First-principles data

## tetragonal XeF7I (I4/m, tetragonal), gap: HSE06
the Bethe-Salpeter equation (on r2SCAN's bands, from HSE06's gap) results
first optically allowed excitonic transition energy (using the HSE06 bandgap): 3.31 eV

## trigonal NaKTeO3 (P-3, trigonal), gap: HSE06
the Bethe-Salpeter equation (on r2SCAN's bands, from HSE06's gap) results
first optically allowed excitonic transition energy (using the HSE06 bandgap): 3.37 eV